gaseous MoF3Cl3, name: trichlorotrifluoromolybdenum by ωB97M-V//ωB97X-D3(BJ) → change in the cation's energy on relaxing from the neutral's geometry -1.11 eV, change in the anion's energy on relaxing from the neutral's geometry -0.31 eV